MgCaTe2 (space group P4/mmm, No. 123) | PET-OMAD-S (machine-learned potential) | bulk modulus: 47 GPa
ZrP2O6F2 (space group P-3m1) | rVV10 | bulk modulus: 38 GPa
CaLa2TiO6 (space group R3, No. 146) | r2SCAN (remark: doubtful) | bulk modulus: 129 GPa
Hf2ZrTa3Cr6 (space group Cmmm, No. 65) | PET-OMat-S (machine-learned potential) | bulk modulus: 143 GPa
ordered MgSiP0.5As1.5 (space group C2, No. 5) | PBEsol | bulk modulus: 65 GPa
In2HfN2 (space group R-3m, No. 166) | HSE06+D3(BJ) | bulk modulus: 65 GPa
InB4PSb2As2 (space group P1) | PET-OMAD-S (machine-learned potential) | bulk modulus: 103 GPa
NbMoSi2 (space group Imm2, No. 44) | PBEsol | bulk modulus: 186 GPa
Ca2CuPtN (space group P4/mmm) | PET-OMat-S (machine-learned potential) | bulk modulus: 81 GPa
Nb2Si3C5 (space group R3m, No. 160) | PET-OMAD-S (machine-learned potential) | bulk modulus: 199 GPa
Li2ThGeSe2S2 (space group P2/m) | PBEsol | bulk modulus: 45 GPa
La2ScAu (space group P4mm, No. 99) | HSE06 (remark: doubtful: it relaxed to a cell whose proportions differ from the given one's by over 8%) | bulk modulus: 44 GPa